Calculated properties

Crystal & Space group & Theory & Electric field gradient V$_{zz}$ at Zr [×10²¹ V/m²] & Asymmetry parameter η of the Zr EFG tensor & abs(C$_{Q}$) for Zr [MHz] & Zr NQR frequency ν$_{NQR}$ (highest line) [MHz] & Electric field gradient V$_{zz}$ at Ga [×10²¹ V/m²] & Asymmetry parameter η of the Ga EFG tensor \\
\hline
Y$_{2}$Zr$_{2}$GaSb & No. 107 & r²SCAN & -1.59 & 0.49 & 6.76 & 1.95 & -0.87 & 0.00 \\